NbWMoS$_{6}$ (space group P3m1, #156), neutral sulfur self-interstitial ($\mathrm{S_{i}}$), 36-atom simulation cell, with respect to the elemental phases
functional: r²SCAN+D3(BJ)
remark: doubtful: the cell, or its vacuum, may be too small for this result
formation enthalpy: 2.3 eV

Nb$_{2}$Ru$_{2}$Au (space group P4/mbm, #127), neutral ruthenium on the niobium site (RuNb), 30-atom simulation cell, with respect to the elemental phases
functional: HSE06
remark: doubtful: it includes the strain energy of another functional's geometry
formation enthalpy: 1.9 eV

LiTiP$_{2}$O$_{7}$ (space group P2$_{1}$, #4), neutral oxygen monovacancy (VO) (site 6 of 7), 44-atom simulation cell, with respect to the elemental phases
functional: HSE06
formation enthalpy: 4.5 eV

CoI$_{3}$ (space group C2/m, #12), neutral iodine monovacancy (VI) (site 1 of 2), iodine-rich, 32 atoms/cell
functional: r2SCAN
remark: doubtful: it includes the strain energy of another functional's geometry
formation enthalpy: 1.2 eV

TaTe$_{5}$ (space group Cmcm, #63), neutral tantalum on the tellurium site (TaTe) (2-fold site), tantalum-rich, 36 atoms/cell
functional: rVV10
remark: doubtful
formation enthalpy: 1.5 eV

GaAl3PSb3 (space group R3m), neutral Ga vacancy, 32-atom cell, from the pure elements
functional: r²SCAN+SOC
remark: doubtful: it includes the strain energy of another functional's geometry
formation enthalpy: 3.3 eV

Zn$_{8}$S$_{4}$Se$_{3}$Te (space group Pmm2, #25), neutral selenium monovacancy (VSe) (site 2 of 2), 32-atom simulation cell, with respect to the elemental phases
functional: LDA
remark: doubtful: it includes the strain energy of another functional's geometry
formation enthalpy: 3.8 eV

FePt$_{2}$Ni$_{5}$ (space group Cmmm, #65), neutral iron monovacancy (VFe), 32-atom simulation cell, with respect to the elemental phases
functional: r2SCAN
remark: doubtful: it includes the strain energy of another functional's geometry
formation enthalpy: 1.8 eV

Cd2OS (space group P3m1), neutral Cd vacancy (next to 3 O and 1 S), 36-atom cell, from the pure elements
functional: r²SCAN+D4
formation enthalpy: 4.0 eV

Ni$_{2}$CuAl$_{3}$ (space group P2$_{1}$/m, #11), neutral nickel monovacancy (VNi) (site 1 of 2), 24-atom simulation cell, with respect to the elemental phases
functional: TM
remark: doubtful: it includes the strain energy of another functional's geometry
formation enthalpy: 1.5 eV

MoPd$_{12}$ (space group Im$\bar{3}$, #204), neutral molybdenum self-interstitial ($\mathrm{Mo_{i}}$), palladium-rich, 26 atoms/cell
functional: HSE06
remark: doubtful: it includes the strain energy of another functional's geometry
formation enthalpy: 2.6 eV

Ti$_{2}$CrRh (space group P4/mmm, #123), neutral titanium on the rhodium site (TiRh), 32-atom simulation cell, with respect to the elemental phases
functional: PBEsol
formation enthalpy: 2.0 eV

NbCo$_{4}$Pt (space group F$\bar{4}$3m, #216), neutral platinum on the cobalt site (PtCo), 24-atom simulation cell, with respect to the elemental phases
functional: r2SCAN
formation enthalpy: 0.0 eV

In$_{2}$Al$_{5}$As$_{7}$ (space group Cm, #8), neutral indium on the arsenic site (InAs) (site 7 of 7), 42-atom simulation cell, with respect to the elemental phases
functional: r2SCAN
formation enthalpy: 3.5 eV

Ti$_{5}$Au$_{2}$Al (space group I4/mmm, #139), neutral gold monovacancy (VAu), 32-atom simulation cell, with respect to the elemental phases
functional: LDA
remark: doubtful: it includes the strain energy of another functional's geometry
formation enthalpy: 2.7 eV

Ta$_{3}$Ir$_{5}$ (space group Cmmm, #65), neutral iridium monovacancy (VIr) (site 1 of 3), iridium-rich, 32 atoms/cell
functional: PBEsol
formation enthalpy: 2.7 eV

Sn$_{4}$Si$_{4}$CGe$_{7}$ (space group Pm, #6), neutral tin monovacancy (VSn) (site 2 of 4), 32-atom simulation cell, with respect to the elemental phases
functional: PET-OMAD-S (machine-learned potential)
formation enthalpy: 1.8 eV

MnS$_{2}$ (space group Pm, #6), neutral sulfur monovacancy (VS) (site 2 of 4), manganese-rich, 24 atoms/cell
functional: HSE06
remark: doubtful: it includes the strain energy of another functional's geometry
formation enthalpy: -0.3 eV

GeSi5 (space group C2), neutral Si-on-Ge antisite, 48-atom cell, Ge-rich
functional: SevenNet-0 (machine-learned potential)
formation enthalpy: 0.0 eV

K$_{2}$BaCuN$_{6}$O$_{12}$ (space group Fmmm, #69), neutral potassium monovacancy (VK), 44-atom simulation cell, with respect to the elemental phases
functional: HSE06
remark: doubtful: it includes the strain energy of another functional's geometry
formation enthalpy: 4.3 eV

L21 TiMn$_{2}$Al, neutral titanium monovacancy (VTi), 32-atom simulation cell, with respect to the elemental phases
functional: N12
remark: doubtful: it includes the strain energy of another functional's geometry
formation enthalpy: 3.6 eV

Zr$_{2}$PdCu$_{3}$In$_{2}$ (space group P$\bar{4}$m2, #115), neutral palladium monovacancy (VPd), 32-atom simulation cell, with respect to the elemental phases
functional: PBEsol
formation enthalpy: 1.6 eV

Cd$_{8}$S$_{7}$Se (space group Pmm2, #25), neutral sulfur monovacancy (VS) (site 2 of 5), 32-atom simulation cell, with respect to the elemental phases
functional: vdW-DF3-opt2
remark: doubtful: it includes the strain energy of another functional's geometry
formation enthalpy: 2.8 eV

Hf2Ta3VC6 (space group P3m1), neutral Ta vacancy (site 2 of 3), 48-atom cell, from the pure elements
functional: HSE06
remark: doubtful: it includes the strain energy of another functional's geometry
formation enthalpy: 5.9 eV

TaMn$_{2}$Si (space group Fm$\bar{3}$m, #225), neutral tantalum monovacancy (VTa), 32-atom simulation cell, with respect to the elemental phases
functional: r2SCAN
formation enthalpy: 0.9 eV

Sc$_{2}$Pt$_{9}$Zn (space group P4/mmm, #123), neutral platinum monovacancy (VPt) (site 2 of 4), 24-atom simulation cell, with respect to the elemental phases
functional: r2SCAN
formation enthalpy: 1.8 eV

Ti$_{4}$AlSiC$_{2}$ (space group P$\bar{6}$m2, #187), neutral titanium monovacancy (VTi) (site 1 of 2), 32-atom simulation cell, with respect to the elemental phases
functional: WC
remark: doubtful: it includes the strain energy of another functional's geometry
formation enthalpy: 5.5 eV

Ra$_{2}$YMoO$_{6}$ (space group Fm$\bar{3}$m, #225), neutral oxygen monovacancy (VO), 30-atom simulation cell, with respect to the elemental phases
functional: PBEsol
formation enthalpy: 5.9 eV

CaLaN4 (space group C2), neutral N interstitial, 24-atom cell, from the pure elements
functional: r²SCAN+SOC
remark: doubtful: it includes the strain energy of another functional's geometry
formation enthalpy: 1.8 eV

PtPdSi (space group Pnma), neutral Si vacancy, 24-atom cell, from the pure elements
functional: r2SCAN
formation enthalpy: 2.7 eV

TiTaMo$_{2}$ (space group P4/mmm, #123), neutral tantalum monovacancy (VTa), 32-atom simulation cell, with respect to the elemental phases
functional: PBEsol
formation enthalpy: 3.9 eV

Sc$_{3}$As$_{2}$Te (space group I4/mmm, #139), neutral scandium self-interstitial ($\mathrm{Sc_{i}}$), 30-atom simulation cell, with respect to the elemental phases
functional: HSE06
remark: doubtful: it includes the strain energy of another functional's geometry
formation enthalpy: 3.9 eV